Computed values

Q: What does DFT (r2SCAN) give for Fe migration by the vacancy mechanism in MoC [P-6m2] (on Mo's site, paired with a vacancy of Mo) (remark: not checked against measurements)?
A: The solute-vacancy binding energy (positive if they attract) is 0.15 eV.

Task: estimate the hybrid DFT (HSE06) result for O_i near the Al2O3/4H-SiC(0001) interface (0.4 Å into the amorphous Al2O3 from interface 2, the C face, (000-1), of 4H-SiC against Al2O3, bonded to 3 Si at charge +2, bonded to 2 Al + 1 C at charge -2) (remark: one site in one model; the defect moves or rebonds away from this site; its depth differs with its charge; this method missed its lab check).
Answer: isotropic C-13 hyperfine coupling of the atom with the most spin (charge state +1) 78.1 MHz

Q: What does PBEsol on HSE06 geometries give for a pair made of Ti on the Hf site and Sc on the Hf site (TiHf–ScHf) in polar orthorhombic HfO2 [Pca21] (charge 0, spin 1/2, about C1 symmetry, nucleus: Ti with 7 O at 1.98 to 2.28 Å, part of the defect, 2.03 Å from the atom with the most spin) (remark: a lower, rearranged state exists; the electron may be partly the host's own)?
A: The net spin on the atom (in its Voronoi cell) is -0.030 electrons.

Q: What does DFT (r2SCAN) give for a Ga atom (bonded to 4 O; 3.80 Å from the defect) at interstitial H (charge -1; as H on metal; nearest metals Ga at 1.7 Å, In at 1.9 Å, In at 2.4 Å, Ga at 2.9 Å and Ga at 3.4 Å) in indium gallium oxide (amorphous, 1 In per 2 Ga) (remark: not checked against measurements; a learned potential made the glass; usually not the lowest form at this charge; without the cell's charged background, about 0.2 eV higher per unit of positive charge; with the core hole its sign may differ)?
A: The initial-state Ga 1s binding-energy shift (relative to its element's mean in the defect-free film) is 0.08 eV and the initial-state Ga 1s binding-energy shift (relative to the same atom without the defect) is -0.21 eV.

Q: What does HSE06 on r2SCAN geometries give for interstitial Au at the perfect 60° dislocation in Si [Fd-3m] (Burgers vector 1/2⟨110⟩, line along ⟨110⟩, glide plane (111), core structure: glide set, with a 5/7 ring and its core atoms paired along the line, one defect per 15.4 Å of line) (remark: not checked against measurements)?
A: The most stable charge state (at the core, Fermi level at mid-gap) is 1 e, the most stable charge state (in the bulk, Fermi level at mid-gap) is 1 e, the transition level above the bulk valence band (+1/-1, at the core) is 0.60 eV and the transition level above the bulk valence band (+1/-1, in the bulk) is 0.95 eV.

Task: estimate the transition-state theory with Eckart tunneling on ωB97M-V//ωB97X-D3(BJ) result for the oxidative addition RhCl(PF3)(g) + CH3OH(g) → RhH(CH3O)Cl(PF3)(g) (remark: this method missed its lab check on rates; needs a change of spin, so may be far slower; another path, which needs no crossing of spins, may set the rate; may be far slower at low pressure).
Answer: log10 of the rate constant in cm³ molecule⁻¹ s⁻¹ (100 °C, singlet path, high-pressure limit) -19.0, log10 of the rate constant in cm³ molecule⁻¹ s⁻¹ (200 °C, singlet path, high-pressure limit) -18.2, log10 of the rate constant in cm³ molecule⁻¹ s⁻¹ (300 °C, singlet path, high-pressure limit) -17.6 and log10 of the rate constant in cm³ molecule⁻¹ s⁻¹ (400 °C, singlet path, high-pressure limit) -17.1

Task: estimate the B3LYP-D4/C-PCM result for the first intermediate of H3PO4-assisted hydrolysis of the Si-N bond of the SiCN cluster model SiF3-N(CH3)SiH3 in aqueous solution (3 further explicit waters, etchant at 1 mol/L, associative path; at this point: adduct).
Answer: Si-N distance (bond to the leaving group) 1.715 Å, Si-O distance (new bond) 1.820 Å and angle between the new bond and the bond to the leaving group 89 degrees

Q: What does rev-vdW-DF2 give for CH3CCH2N(CH3)CH3(ads) on Ni2Al3(10-11) with Al termination?
A: The shortest bond from adsorbate C to surface Al is 2.07 Å, the shortest bond from adsorbate N to surface Al is 2.15 Å, the C-C bond length within the adsorbate is 1.53 Å and the longest C-N bond length within the adsorbate is 1.52 Å.

Q: What does B3LYP-D4/C-PCM with no outer waters give for [Ga(NO3)3(H2O)3] in aqueous solution (octahedral, singlet, ligand bound by 3 O; ligand, in any protonation state: nitrate)?
A: The highest harmonic wavenumber is 3752 cm-1.

Q: What does optB88-vdW//rev-vdW-DF2 give for the reaction Al(CH3)2Cl* → Al(CH3)2* + Cl* on Al-terminated RuAl(100) precovered with 1.9 tmm per nm² (1.07 nm² cell, tmm: trimethylenemethane) (remark: the same calculation in rev-vdW-DF2 missed its lab check on clean surfaces' barriers; the barrier may be too high, as the path starts above the reactants' lowest state; the program warned about an electronic state)?
A: The activation barrier from the adsorbed reactant is 0.74 eV, the energy of the transition state relative to the gas-phase reactant is -1.10 eV and the energy of the transition state less that on the clean surface, both relative to the gas is 0.18 eV.

Q: What does DFT (r2SCAN) give for interstitial N (N(i)) in c-In2O3 (net magnetization 2 μB (q = +1), 1 μB (q = 0)) (remark: the host also self-traps holes; such barriers missed their lab check, and real ones can be far lower)?
A: The classical capture barrier from the configuration-coordinate curves (hole capture at charge 0) is 0.12 eV.

Q: What does DD-PBE0 on HSE06 geometries give for Zn on the Y site (ZnY) in bixbyite Y2O3 (charge +1, spin 1, on the Y site with 6 O at a mean 2.28 Å, about C2 symmetry, nucleus: O with 4 Y at 2.24 to 2.38 Å, 2.8 Å from the atom with the most spin, mean of 2 alike) (remark: a lower, rearranged state exists; the sign means little, as η is near 1)?
A: The quadrupole coupling eQVzz/h of ¹⁷O is -1.04 MHz.

Q: What does one-shot HSE06 on r2SCAN+rVV10 orbitals and geometries give for a free-standing (001) slab of polar orthorhombic (Pca21) ZrO2 with 6 cation layers (Ps ∥ c, 1×2, 2 OH⁻ added on the face the polarization points toward and 2 H⁺ on the opposite face, 1 Nb for Zr with 1 N for O per 53 Å² cell, dopants in the first cation layer at the face the polarization points away from) (remark: not checked against measurements; sensitive to the arrangement of H; the k-mesh can miss a band edge)?
A: The ionisation energy (polarization's positive face) is 7.57 eV, the ionisation energy (polarization's negative face) is 7.73 eV, the electron affinity (polarization's positive face) is 2.37 eV, the electron affinity (polarization's negative face) is 2.53 eV and the computed band gap (counting any surface states) is 5.2 eV.

Q: What does PBEsol at r2SCAN's lattice give for Si on Zr's site next to a vacancy of Zr in monoclinic ZrO2 [P21/c] (charge -4, C1 symmetry, local vibrational mode: the 3rd highest of 3, mainly a stretch of O-Si) (remark: its lab check passed, but had no case like this)?
A: The harmonic wavenumber is 850 cm-1.

Q: What does DD-PBE0 on HSE06 geometries give for a pair made of N on the O site and Li on the Mg site (NO–LiMg) in MgO [Fm-3m] (q = +1, S = 1/2, approximately C1 symmetry) (remark: this charge is never the stable one)?
A: The net spin on all the Li atoms is 0.00 electrons, the net spin on all the Mg atoms is 0.06 electrons, the net spin on all the N atoms is 0.74 electrons and the net spin on all the O atoms is 0.21 electrons.

Task: estimate the ωB97M-V/SMD//B3LYP-D4 result for H3O⁺-promoted acid hydrolysis of the Si-Br bond of the halogen-etched Si model cluster Si(SiH3)3-Br in water (associative pathway, 2 additional explicit waters, etchant concentration 1 mol/L) (remark: this method missed its lab check; rough, as its top isn't a saddle; probably too high, as the hydronium must stay beside the bond).
Answer: gas-phase electronic part of the Gibbs energy barrier at 25 °C 31.6 kJ/mol, continuum solvation part of the Gibbs energy barrier at 25 °C -17.5 kJ/mol, zero-point part of the Gibbs energy barrier at 25 °C 11.0 kJ/mol, thermal enthalpy part of the Gibbs energy barrier at 25 °C 0.3 kJ/mol and entropic (-TΔS) part of the Gibbs energy barrier at 25 °C 50.5 kJ/mol

Task: estimate the rev-vdW-DF2 result for gaseous Y(hmds)(C5Me5)2 (from the crystal with space group P-3, 6 formula units per primitive cell, hypothetical packing copied from the La analogue).
Answer: dipole moment 2.15 D, mean Y-N bond length 2.267 Å and mean Y-C bond length 2.687 Å

Q: What does LAK ΔSCF on r2SCAN geometries give for gallium zinc oxide (amorphous, 1 Ga per 2 Zn) (defect-free, melt-quenched sample 6) (remark: such values missed their lab check; a learned potential made the glass)?
A: The change in the mean binding-energy difference O 1s less Ga 2p (relative to crystalline β-Ga2O3) is -0.13 eV and the change in the mean binding-energy difference O 1s less Zn 2p (relative to crystalline ZnO) is -0.19 eV.

Q: What does r2SCAN+rVV10 give for N2O adsorbed on hydroxylated rutile SnO2(110), with 4.7 terminal OH and 4.7 bridging OH per nm² (associative (non-dissociative) adsorption at 0.78 nm⁻²)?
A: The deformation energy of the surface is 0.02 eV, the deformation energy of the adsorbate is 0.00 eV, the interaction energy of the deformed adsorbate and surface is -0.31 eV, the nonlocal dispersion term of the adsorption energy is -0.15 eV, the zero-point energy change on adsorption is 0.02 eV and the highest harmonic wavenumber of the adsorbate is 2344 cm-1.

Task: estimate the hybrid DFT (HSE06) result for a pair made of Si on the Hf site and La on the Zr site (SiHf–LaZr) in ordered Hf0.5Zr0.5O2 [Pc] (polar orthorhombic phase, Hf and Zr in alternate (001) planes, charge 0, spin 1/2, about C1 symmetry, nucleus: Si with 4 O at 1.66 to 1.70 Å, part of the defect, 2.81 Å from the atom with the most spin) (remark: a lower, rearranged state exists).
Answer: net spin on the atom (in its Voronoi cell) -0.002 electrons, net p spin on the atom (in its PAW sphere) -0.001 electrons and net d spin on the atom (in its PAW sphere) -0.001 electrons

Q: What does r2SCAN+rVV10 give for the band of the Co-C stretch of C bonded to Co, O and three Rh (mixed with the symmetric Rh-C stretch of C bonded to Co, O and three Rh; the higher in wavenumber of 2 such; one mode per cell) at the reacting site after the step CoCp(CO)2 → Co(C5H5)(CO)* + CO* on Rh(111) (clean) (A_cell = 1.0 nm²) (remark: such values missed their lab check in r2SCAN+rVV10; the product may have lower forms)?
A: The harmonic wavenumber is 528 cm-1 and the harmonic wavenumber with D in place of H is 527 cm-1.

Q: What does r2SCAN+rVV10 on rev-vdW-DF2 geometries give for an ordered monolayer of the phosphonic acid C11H26NO3P (R-PO(OH)2 → RPO3H* + ½ H2, R = 11-aminoundecyl) on unmodified gold (111) (remark: not checked against measurements; without the herringbone reconstruction; a small difference, which magnifies errors)?
A: The reaction energy per added molecule (on going from 3.43 to 3.92 per nm², negative if favourable) is -1.6 eV and the reaction energy per added molecule (on going from 3.92 to 4.58 per nm², negative if favourable) is -2.1 eV.

Q: What does ωB97M(2) with measured sublimation enthalpies give for the reaction Ni(acac)2(g) + 12 N2O(g) → Ni(s) + 6 CO2(g) + 4 CO(g) + 7 H2(g) + 12 N2(g) (acac: acetylacetonate) (remark: the same calculation in ωB97M-V missed its lab check)?
A: The reaction enthalpy at 298 K is -31.04 eV.

Q: What does DFT (r2SCAN) give for a Zn atom (bonded to 3 O; to 4 O without the defect; 2.74 Å from the defect) at an O vacancy holding two H (charge +2; as one H on metal and a hydroxyl; the missing O was bonded to 4 Zn; nearest metals Zn at 1.8 Å, Zn at 2.1 Å, Zn at 2.7 Å, Zn at 2.9 Å and Ga at 3.5 Å) in non-crystalline In–Ga–Zn oxide with [In]:[Ga]:[Zn] = 1:3:6 (remark: not checked against measurements; a learned potential made the glass; without the cell's charged background, about 0.2 eV higher per unit of positive charge; with the core hole its sign may differ)?
A: The initial-state Zn 1s binding-energy shift (relative to its element's mean in the defect-free film) is 0.71 eV and the initial-state Zn 1s binding-energy shift (relative to the same atom without the defect) is 0.66 eV.

Task: estimate the r2SCAN on HSE06 geometries result for a pair made of a N interstitial and Zr on the Al site (N(i)–Zr(Al)) in wurtzite AlN (charge -1, spin 1/2, about C1 symmetry, nucleus: Al with 5 N at 1.93 to 2.01 Å, 3.76 Å from the atom with the most spin) (remark: this charge is never the stable one; the isotropic part lacks core polarization).
Answer: isotropic ²⁷Al hyperfine coupling a 10.5 MHz and axial ²⁷Al hyperfine coupling b (A∥ = a + 2b) 4.58 MHz

Task: estimate the HSE06 on r2SCAN geometries result for an O atom (of a hydroxyl; neighbours Ga at 1.92 Å (which has 4 O), Zn at 2.21 Å (3 O), In at 2.23 Å (6 O); H at 1.007 Å; 1.01 Å from the defect) at interstitial H (charge -1; as a hydroxyl; nearest metals Ga at 2.3 Å, Zn at 2.6 Å, In at 2.7 Å, Ga at 2.8 Å and In at 2.8 Å) in non-crystalline In–Ga–Zn oxide with [In]:[Ga]:[Zn] = 3:1:2 (remark: such values missed their lab check; a learned potential made the glass; it may ionize in a larger cell; metals trap two of the electrons, and in HSE06 such forms are almost never as stable as charge +1; the sign means little, as η is near 1).
Answer: quadrupole coupling C_Q of ¹⁷O 3.89 MHz and field-gradient asymmetry η 0.91

Task: estimate the r2SCAN-D4//ωB97X-D3(BJ) result for the gas-phase dissociative ionization e⁻ + CrO2(NEtMe)2 → CrO2(NEtMe)⁺ (rearranged) + NEtMe + 2 e⁻ (remark: not checked against measurements; the double hybrid and the other functionals disagree; a ground state's spin is unsure).
Answer: thermochemical threshold energy at 0 K 11.05 eV

Q: What does r2SCAN+rVV10//rev-vdW-DF2 give for MoP(PF3)2 adsorbed on Mo/N-terminated β-Mo2N(001) (remark: the same calculation in rev-vdW-DF2 missed its lab check)?
A: The formation energy (against Mo(s), HF(g), PH3(g) and H2(g)) is -7.37 eV.

Q: What does optB88-vdW//rev-vdW-DF2 give for the reaction SiHCl3* → SiCl3* + H* on Si-terminated tetragonal MoSi2(112) precovered with 16.9 Si per nm² (1.24 nm² cell) (remark: the same calculation in rev-vdW-DF2 missed its lab check on clean surfaces' barriers; the layer has a lower arrangement that the search missed; the surface itself rearranges; counts from the reactant's rearranged layer)?
A: The energy of the transition state relative to the gas-phase reactant is -0.18 eV and the energy of the transition state less that on the clean surface, both relative to the gas is -0.23 eV.

Task: estimate the hybrid DFT (HSE06) result for Be on B's site next to interstitial H in BN [F-43m] (charge -1, spin 1/2, about C3v symmetry, nucleus: N with 4 B at 1.56 to 1.58 Å, 3.09 Å from the atom with the most spin, mean of 3 alike) (remark: this charge is never the stable one).
Answer: isotropic ¹⁴N hyperfine coupling a 7.99 MHz, axial ¹⁴N hyperfine coupling b (A∥ = a + 2b) 0.21 MHz, quadrupole coupling eQVzz/h of ¹⁴N -0.06 MHz, net spin on the atom (in its Voronoi cell) 0.004 electrons, net s spin on the atom (in its PAW sphere) 0.002 electrons and net p spin on the atom (in its PAW sphere) 0.001 electrons

Q: What does rev-vdW-DF2 give for the decomposition of adsorbed cyclo[CH(SiI)CHCHCHCH] to surface-bound cyclopentadienyl and SiI on the silicon-terminated (021) face of C49-TiSi2 (lattice constants a < c < b) (remark: this method missed its lab check)?
A: The activation barrier from the adsorbed reactant is 0.61 eV.

Q: What does HSE06 on r2SCAN geometries give for GaN:Bi (P63mc, [Bi] = 2.7×10²¹ cm⁻³, 6.25% of N sites) (periodic charge-neutral doping, pristine r2SCAN lattice constants, SOC not included) (remark: not checked against measurements)?
A: The computed mean energy of the second-lowest Bi p level in the gap (above the valence band edge) is 2.44 eV, the computed bottom of the second-lowest Bi p level in the gap (above the valence band edge) is 2.43 eV, the computed top of the second-lowest Bi p level in the gap (above the valence band edge) is 2.46 eV, the filling of the second-lowest Bi p level in the gap is 100 % and the share on Bi of the second-lowest Bi p level in the gap is 38 %.